Cu8SeO3 in F-43m by r2SCAN+D4 → refractive index difference n_e − n_o 0.000
Ca2CdTe3 in P-3m1, on the lattice of Ca2MgTe3 by r2SCAN (remark: doubtful: two programs disagree under PBEsol) → refractive index difference n_e − n_o -0.040
Cs2PbF6 in P-3m1, at 3 GPa by PBEsol (remark: doubtful) → refractive index difference n_e − n_o -0.026
ScAuO2 in P63/mmc by PBEsol (remark: doubtful: two programs disagree under PBEsol) → refractive index difference n_e − n_o -0.320
SrCaNCl in R3m by PBEsol (remark: doubtful: two programs disagree under PBEsol) → refractive index difference n_e − n_o -0.095
aluminum phosphide (AlP) in P42/mnm by r2SCAN (remark: doubtful: two programs disagree under PBEsol) → refractive index difference n_e − n_o -0.044
Cd4SiGeO8 in F-43m by LDA → refractive index difference n_e − n_o 0.000
Sr2TiSnO6 in I4/m by PBEsol (remark: doubtful) → refractive index difference n_e − n_o 0.019
CdAl4P4Se in R3m by PBEsol → refractive index difference n_e − n_o 0.070
CaIn2PbCl6 in R3 by PBEsol (remark: doubtful: two programs disagree under PBEsol) → refractive index difference n_e − n_o -0.035